We ran PBEsol on strontium lithium zinc antimonide (Sr3Li2Zn2Sb4) (P-3m1) and found that its shear modulus (Hill average) is 16.86 GPa, its Young's modulus (Hill average) is 44.41 GPa, its elastic constant C11 is 85.67 GPa, its elastic constant C12 is 20.40 GPa, its elastic constant C13 is 24.59 GPa and its elastic constant C33 is 57.40 GPa.
In experiments on GeSe2 (amorphous), the shear modulus is 11 GPa and the Young's modulus is 27.5 GPa. When cristobalite-like GeSe2 (I-42d) is calculated with PBEsol, the shear modulus (Hill average) is 11.18 GPa, the Young's modulus (Hill average) is 27.83 GPa, the elastic constant C11 is 34.84 GPa, the elastic constant C12 is -0.81 GPa and the elastic constant C13 is 20.85 GPa.
We ran LDA on BiSb3P4Te4 (P1) and found that its shear modulus (Hill average) is 12.37 GPa, its Young's modulus (Hill average) is 31.38 GPa and its Poisson's ratio (Hill average) is 0.269.
We ran rev-vdW-DF2 on tin platinum selenide (SnPtSe4) (C2/m) and found that its shear modulus (Hill average) is 23.97 GPa, its Young's modulus (Hill average) is 60.58 GPa and its Poisson's ratio (Hill average) is 0.263.
When lutetium iron silicide (LuFeSi) (Pnma) is calculated with PET-OMat-S (machine-learned potential), the shear modulus (Hill average) is 65.06 GPa, the Young's modulus (Hill average) is 165.8 GPa, the Poisson's ratio (Hill average) is 0.274, the longitudinal speed of sound in a polycrystal is 4.807 km/s, the transverse speed of sound in a polycrystal is 2.682 km/s and the elastic Debye temperature is 354.0 K.
When ordered In0.625Al0.375P0.5Sb0.5 (R3m) is calculated with PET-OMAD-S (machine-learned potential), the shear modulus (Hill average) is 24.00 GPa, the Young's modulus (Hill average) is 62.74 GPa, the elastic constant C11 is 89.25 GPa, the elastic constant C12 is 37.15 GPa, the elastic constant C13 is 32.83 GPa and the elastic constant C33 is 104.9 GPa.
We ran r2SCAN on ordered BeGeP1.5Sb0.5 (C2) (on the lattice of Be2Ge2P3As) and found that its shear modulus (Hill average) is 66.26 GPa, its Young's modulus (Hill average) is 163.8 GPa, its Poisson's ratio (Hill average) is 0.236, its longitudinal speed of sound in a polycrystal is 6.638 km/s and its transverse speed of sound in a polycrystal is 3.901 km/s.
When BaTaNO2 (P4/mmm) is calculated with LDA, the shear modulus (Hill average) is 140.5 GPa, the Young's modulus (Hill average) is 346.6 GPa, the elastic constant C11 is 414.8 GPa, the elastic constant C12 is 116.2 GPa, the elastic constant C13 is 105.2 GPa and the elastic constant C33 is 466.3 GPa.
We ran SevenNet-0 (machine-learned potential) on Ti4NbC3N2 (R-3m) and found that its shear modulus (Hill average) is 139.1 GPa, its Young's modulus (Hill average) is 357.2 GPa, its elastic constant C11 is 454.1 GPa, its elastic constant C12 is 182.8 GPa, its elastic constant C13 is 196.6 GPa and its elastic constant C33 is 421.8 GPa.
When intermetallic Ru3CoNiAl5 (P4mm) is calculated with PET-OMat-S (machine-learned potential), the shear modulus (Hill average) is 98.37 GPa, the Young's modulus (Hill average) is 249.3 GPa, the elastic constant C11 is 270.9 GPa, the elastic constant C12 is 127.1 GPa, the elastic constant C13 is 127.7 GPa and the elastic constant C33 is 300.1 GPa.
When BaCaSc4O8 (F-43m) is calculated with rigid-ion Morse (force field), the shear modulus (Hill average) is 27.79 GPa, the Young's modulus (Hill average) is 77.82 GPa, the elastic constant C11 is 147.9 GPa, the elastic constant C12 is 120.9 GPa, the elastic constant C44 is 44.83 GPa and the Poisson's ratio (Hill average) is 0.400.
We ran PET-OMAD-S (machine-learned potential) on lead oxide (PbO) (Fm-3m) and found that its shear modulus (Hill average) is 39.38 GPa, its Young's modulus (Hill average) is 102.3 GPa, its elastic constant C11 is 161.5 GPa, its elastic constant C12 is 46.53 GPa, its elastic constant C44 is 30.44 GPa and its Poisson's ratio (Hill average) is 0.299.
When barium indium tin oxide (BaIn2SnO6) (R-3) is calculated with PBEsol, the shear modulus (Hill average) is 42.24 GPa, the Young's modulus (Hill average) is 109.5 GPa, the elastic constant C11 is 206.8 GPa, the elastic constant C12 is 77.31 GPa and the elastic constant C13 is 38.59 GPa.
When molybdenum chromium aluminum carbide (MoCr3Al2C2) (P3m1) is calculated with PET-OMat-S (machine-learned potential), the shear modulus (Hill average) is 110.5 GPa, the Young's modulus (Hill average) is 272.8 GPa, the elastic constant C11 is 311.2 GPa, the elastic constant C12 is 71.60 GPa, the elastic constant C13 is 118.0 GPa and the elastic constant C33 is 309.3 GPa.
When intermetallic Pd9Ni2Au (P4/mmm) is calculated with PET-OMat-S (machine-learned potential), the shear modulus (Hill average) is 44.73 GPa, the Young's modulus (Hill average) is 122.6 GPa, the elastic constant C11 is 187.0 GPa, the elastic constant C12 is 142.9 GPa, the elastic constant C13 is 143.5 GPa and the elastic constant C33 is 188.7 GPa.
We ran PET-OMat-S (machine-learned potential) on ordered Cd0.25Hg0.25Zn0.5Te (Pm) and found that its shear modulus (Hill average) is 16.35 GPa, its Young's modulus (Hill average) is 42.82 GPa, its Poisson's ratio (Hill average) is 0.309, its longitudinal speed of sound in a polycrystal is 3.143 km/s, its transverse speed of sound in a polycrystal is 1.651 km/s and its elastic Debye temperature is 171.3 K.
When ordered Ba0.25Ca0.75O (Pm-3m) is calculated with SevenNet-l3i5 (machine-learned potential), the shear modulus (Hill average) is 54.02 GPa, the Young's modulus (Hill average) is 135.4 GPa, the elastic constant C11 is 169.2 GPa, the elastic constant C12 is 52.69 GPa, the elastic constant C44 is 51.37 GPa and the Poisson's ratio (Hill average) is 0.253.
We ran PET-OMat-S (machine-learned potential) on intermetallic Ti2Ni3Rh3 (R-3m) and found that its shear modulus (Hill average) is 108.5 GPa, its Young's modulus (Hill average) is 278.1 GPa, its elastic constant C11 is 379.6 GPa, its elastic constant C12 is 141.0 GPa, its elastic constant C13 is 115.6 GPa and its elastic constant C33 is 404.1 GPa.
We ran PET-OMAD-S (machine-learned potential) on intermetallic Ba4Mg3Li (P4/mmm) and found that its shear modulus (Hill average) is 8.61 GPa, its Young's modulus (Hill average) is 21.41 GPa, its elastic constant C11 is 21.69 GPa, its elastic constant C12 is 10.51 GPa, its elastic constant C13 is 10.91 GPa and its elastic constant C33 is 17.39 GPa.
When Ru4NiCu3Al8 (Amm2) is calculated with PET-OMat-S (machine-learned potential), the shear modulus (Hill average) is 79.67 GPa, the Young's modulus (Hill average) is 204.1 GPa, the Poisson's ratio (Hill average) is 0.281, the longitudinal speed of sound in a polycrystal is 6.210 km/s, the transverse speed of sound in a polycrystal is 3.427 km/s and the elastic Debye temperature is 479.8 K.
When Ge7C3 (Cm) is calculated with PET-OMAD-S (machine-learned potential), the shear modulus (Hill average) is 53.78 GPa, the Young's modulus (Hill average) is 137.7 GPa, the Poisson's ratio (Hill average) is 0.280, the longitudinal speed of sound in a polycrystal is 5.539 km/s, the transverse speed of sound in a polycrystal is 3.062 km/s and the elastic Debye temperature is 405.1 K.
We ran MACE-MPA-0 (machine-learned potential) on Cs2Rb2KCuAs2 (R-3m) and found that its shear modulus (Hill average) is 4.99 GPa, its Young's modulus (Hill average) is 13.32 GPa, its elastic constant C11 is 25.79 GPa, its elastic constant C12 is 10.91 GPa, its elastic constant C13 is 2.49 GPa and its elastic constant C33 is 37.15 GPa.
We ran PET-MAD-S 1.6 (machine-learned potential) on Al5As4Sb (Imm2) and found that its shear modulus (Hill average) is 37.10 GPa, its Young's modulus (Hill average) is 93.11 GPa, its Poisson's ratio (Hill average) is 0.255, its Vickers hardness (empirical estimate) is 5.602 GPa, its longitudinal speed of sound in a polycrystal is 5.429 km/s and its transverse speed of sound in a polycrystal is 3.114 km/s.
When intermetallic Ti5Mo4Ir (P4/mmm) is calculated with PET-OMAD-S (machine-learned potential), the shear modulus (Hill average) is 31.81 GPa, the Young's modulus (Hill average) is 89.96 GPa, the elastic constant C11 is 230.9 GPa, the elastic constant C12 is 156.2 GPa, the elastic constant C13 is 136.8 GPa and the elastic constant C33 is 247.9 GPa.
We ran EAM (force field) on intermetallic FePd4Ni4 (C2/m) and found that its shear modulus (Hill average) is 47.04 GPa, its Young's modulus (Hill average) is 128.2 GPa, its Poisson's ratio (Hill average) is 0.363, its longitudinal speed of sound in a polycrystal is 4.632 km/s, its transverse speed of sound in a polycrystal is 2.148 km/s and its elastic Debye temperature is 306.6 K.
When Hf2V2C3N (R-3m) is calculated with PET-MAD-S 1.6 (machine-learned potential), the shear modulus (Hill average) is 178.5 GPa, the Young's modulus (Hill average) is 426.9 GPa, the elastic constant C11 is 463.9 GPa, the elastic constant C12 is 134.3 GPa, the elastic constant C13 is 108.1 GPa and the elastic constant C33 is 478.0 GPa.
We ran SevenNet-l3i5 (machine-learned potential) on intermetallic PdSn6 (P4/mmm) (remark: doubtful: it relaxed to a cell whose proportions differ from the given one's by over 8%) and found that its shear modulus (Hill average) is 4.43 GPa, its Young's modulus (Hill average) is 12.92 GPa, its elastic constant C11 is 70.68 GPa, its elastic constant C12 is 55.86 GPa, its elastic constant C13 is 42.64 GPa and its elastic constant C33 is 62.46 GPa.
When AuSb3O6 (P2/m) (on the lattice of AuBi3O6) is calculated with r2SCAN, the shear modulus (Hill average) is 22.48 GPa, the Young's modulus (Hill average) is 61.10 GPa, the Poisson's ratio (Hill average) is 0.359, the longitudinal speed of sound in a polycrystal is 3.804 km/s and the transverse speed of sound in a polycrystal is 1.785 km/s.
When intermetallic Co2Pd2Pt3 (Imm2) is calculated with PET-OMat-S (machine-learned potential), the shear modulus (Hill average) is 72.27 GPa, the Young's modulus (Hill average) is 191.8 GPa, the Poisson's ratio (Hill average) is 0.327, the longitudinal speed of sound in a polycrystal is 4.309 km/s, the transverse speed of sound in a polycrystal is 2.186 km/s and the elastic Debye temperature is 300.1 K.
We ran r2SCAN on Ba4SrMgN2Bi2 (Cmmm) and found that its shear modulus (Hill average) is 29.61 GPa, its Young's modulus (Hill average) is 71.90 GPa, its Poisson's ratio (Hill average) is 0.214, its longitudinal speed of sound in a polycrystal is 3.688 km/s, its transverse speed of sound in a polycrystal is 2.224 km/s and its elastic Debye temperature is 233.8 K.
When intermetallic LaPtAuGa2 (P4/nmm) is calculated with PET-MAD-S 1.6 (machine-learned potential), the shear modulus (Hill average) is 22.70 GPa, the Young's modulus (Hill average) is 63.26 GPa, the elastic constant C11 is 138.6 GPa, the elastic constant C12 is 60.45 GPa, the elastic constant C13 is 89.49 GPa and the elastic constant C33 is 141.5 GPa.
When Ga2SSeTe (Cm) is calculated with PBEsol, the shear modulus (Hill average) is 18.41 GPa, the Young's modulus (Hill average) is 45.81 GPa, the Poisson's ratio (Hill average) is 0.244, the longitudinal speed of sound in a polycrystal is 3.341 km/s and the transverse speed of sound in a polycrystal is 1.944 km/s.